{"compound": "an extra F atom in amorphous WN", "system": "in one cell, at the highest saddle of the easiest endless path, with nearby atoms W 1.94, N 2.13, W 2.35 Å away, without zero-point energy", "method": "PBEsol on rescaled r²SCAN geometries", "remark": "not checked against measurements; for H in metallic glasses such barriers are mostly above the measured ones; a learned potential made the glass", "activation energy of permeation (per atom, from F2 gas) [eV]": 0.19, "activation energy of diffusion [eV]": 2.78}
{"compound": "gas-phase dissociative ionization e⁻ + EtCHO → CH2CH2CHO⁺ (much stretched) + H + 2 e⁻", "system": "parent molecule: propanal", "method": "PBE0-D3(BJ)//ωB97X-D3(BJ)", "remark": "DFT may falsely share the charge between the ion's pieces", "thermochemical threshold energy at 0 K [eV]": 12.40}
{"compound": "bare W(110)", "system": "Cl atom (bonded to 3 W of the surface; one of 2 alike) of reacted Cl2 (split into 2 × Cl (on W)), coverage 0.88 per nm²", "method": "r²SCAN on r²SCAN+rVV10 geometries", "remark": "other products may be lower", "Bader charge of Cl (ground state) [e]": -0.64, "Bader charge of Cl (with the core hole, counting its charge) [e]": -0.13, "adsorbate's gain of Bader electrons with the core hole (which overstates the charge transfer)": 0.51}
{"compound": "gas-phase dissociative electron attachment e⁻ + Zn(allyl)Me → ZnMe + allyl⁻", "method": "CCSD(T)//ωB97X-D3(BJ)", "remark": "not checked against measurements", "thermochemical threshold energy at 0 K [eV]": 2.13}
{"compound": "amorphous SiO2 with 4.1 OH/nm²", "system": "reaction O-[C3H9Si]* + Si2Cl6 → O-Si(SiCl3)Cl2* + [C3H9Si]Cl at a full inhibitor layer of (dimethylamino)trimethylsilane (bound by SiMe3(NMe2) + H* → SiC3H9* + C2H7N; 2.8 per nm²), less one molecule per cell,, 1.45 nm² of surface per supercell", "method": "optB88-vdW//r²SCAN+rVV10", "remark": "not checked against measurements; one patch of a glass that a learned potential made; the slab has a lower form", "reaction energy (from the separated reactants to the adsorbed products) [eV]": 0.07, "reaction energy (from the separated reactants to the separated products) [eV]": 0.21}
{"compound": "hexagonal Ti", "space_group": "P6_3/mmc, No. 194", "system": "O at a vacancy trap site, vacancies in thermal equilibrium, O2 partial pressure of 1 bar, neglecting compound formation", "method": "PBEsol on rescaled r²SCAN geometries", "remark": "not checked against measurements; a site further from the vacancy may bind it more; beyond the dilute limit, so only a formal value", "log10 of the solubility in O atoms per host atom (100 °C)": 44.2, "log10 of the solubility in O atoms per host atom (400 °C)": 22.8, "log10 of the solubility in O atoms per host atom (800 °C)": 12.9}
{"compound": "reaction Mo((CH3)3CN)2(N(CH3)2)2* + H* → Mo((CH3)3CN)2(N(CH3)2)* + HN(CH3)2* on Si-terminated Mo3Si(110)", "method": "harmonic transition-state theory on r²SCAN+rVV10//rev-vdW-DF2", "remark": "the same calculation in rev-vdW-DF2 missed its lab check on barriers; a lower path, on which other bonds change too, may exist", "log10 of the forward rate constant in s⁻¹ (200 °C, per site at unit coverages)": 1.8, "log10 of the forward rate constant in s⁻¹ (300 °C, per site at unit coverages)": 4.1, "log10 of the forward rate constant in s⁻¹ (400 °C, per site at unit coverages)": 5.6, "log10 of the backward rate constant in s⁻¹ (300 °C, per site at unit coverages)": -5.8}
{"compound": "Si", "system": "interstitial titanium atom, charge +2, spin 1, about C3v symmetry, nucleus: Si with 4 Si at 2.34 to 2.42 Å and 1 Ti at 2.51 Å, 2.51 Å from the atom with the most spin", "method": "DD-PBE0 on HSE06 geometries", "net spin on the atom (in its Voronoi cell) [electrons]": 0.058}
{"compound": "bare CuO(111)", "system": "reaction Cu* + HCOOH(g) → Cu(HCOO)* + H* (on O) at a top Cu atom (originally bonded to 3 O), 1.39 nm² cell", "method": "rev-vdW-DF2//r²SCAN+rVV10", "remark": "not checked against measurements; its electronic state is in doubt; r2SCAN+rVV10 distorts this crystal's cell", "reaction energy of the ligand's uptake [eV]": -1.55}
{"compound": "dissociation step Mo(NH2)Br(ad) → MoBr(ad) + NH2(ad) on β-Mo2N(001) with mixed Mo/N termination", "method": "harmonic transition-state theory on optB88-vdW//rev-vdW-DF2", "remark": "the same calculation in rev-vdW-DF2 missed its lab check on barriers; the program warned about an electronic state", "log10 of the forward rate constant in s⁻¹ (200 °C)": 1.1, "log10 of the forward rate constant in s⁻¹ (300 °C)": 3.2, "log10 of the forward rate constant in s⁻¹ (400 °C)": 4.7, "log10 of the backward rate constant in s⁻¹ (300 °C, per site at unit coverages)": 9.2}
{"compound": "polar orthorhombic ZrO2 (space group 29) with a cation-site Ce fraction of 12.5%", "system": "(111)-oriented film at +2% biaxial strain, single Zr28Ce4O64 special quasirandom structure", "method": "r²SCAN+rVV10", "effective coordination number of Ce": 6.7, "mean bond length of Ce [Å]": 2.284, "effective coordination number of Zr": 6.6, "mean bond length of Zr [Å]": 2.157, "effective coordination number of O": 3.3, "mean bond length of O [Å]": 2.169}
{"compound": "the reaction NH3* + F* → NH2* + HF* on Al/Ir-terminated IrAl(110)", "method": "r²SCAN+rVV10//rev-vdW-DF2", "remark": "the same calculation in rev-vdW-DF2 missed its lab check; a lower minimum lies just before the saddle", "activation barrier from the separately adsorbed reactants [eV]": 1.12}